{"compound": "Sn2Hg3Se2Te3", "space_group": "R3m, rhombohedral", "method": "PET-OMat-S (machine-learned potential)", "formation energy [eV/atom]": -0.1}
{"compound": "VNbC2", "space_group": "R-3m, rhombohedral", "method": "DFT-r2SCAN", "formation energy [eV/atom]": -0.6}
{"compound": "CdAg6Al", "space_group": "P-6m2, hexagonal", "method": "DFT-PBEsol", "formation energy [eV/atom]": -0.1}
{"compound": "KIrSe2", "space_group": "P-3m1, trigonal", "method": "DFT-PBEsol", "formation energy [eV/atom]": -0.6}
{"compound": "TaNbCo3Ni", "space_group": "R3m, rhombohedral", "method": "SevenNet-l3i5 (machine-learned potential)", "formation energy [eV/atom]": -0.2}
{"compound": "Sc2MnIr2Sn", "space_group": "P-3m1, trigonal", "method": "DFT (LDA)", "remark": "doubtful: it includes the strain energy of another functional's geometry", "formation energy [eV/atom]": -0.5}
{"compound": "ZrTiSe2Te2", "space_group": "P3m1, trigonal", "method": "r2SCAN+D3(BJ)", "formation energy [eV/atom]": -1.2}
{"compound": "cubic Ba2BiTaO6", "method": "DFT-PBEsol", "formation energy [eV/atom]": -2.6}
{"compound": "Cu5ZnSe", "space_group": "P4/mmm", "method": "DFT-HSE06", "formation energy [eV/atom]": -0.1}
{"compound": "InBiCl6", "space_group": "P312, trigonal", "method": "rVV10", "formation energy [eV/atom]": -1.2}
{"compound": "In2AuSn2", "space_group": "P3m1", "method": "PET-OMat-S (machine-learned potential)", "formation energy [eV/atom]": -0.1}
{"compound": "ordered PtSe0.75S1.25", "space_group": "Pm, monoclinic", "method": "rVV10", "formation energy [eV/atom]": -0.4}